* ZnPb3O4 (P4mm), +0.5% uniaxial strain along [100]: PET-OMAD-S+D3(BJ) (machine-learned potential) ΔE vs. the undeformed cell -0.002 meV atom⁻¹, uniaxial stress σ (positive in tension) 0.027 GPa
* CdHgBe3Se5 (Imm2), -2.4% uniaxial strain along [100]: DFT (PBE) lattice parameter a 3.780 Å, b lattice parameter 3.878 Å, unit cell dimension c 29.40 Å, ρ 5.663 g cm⁻³, mean distance to the closest neighbouring atom 2.343 Å, minimum first-shell distance around Hg 2.667 Å